Task: estimate the HSE12 result for AlAsCdSe (R3m).
Answer: volume per atom 25.3 Å3/atom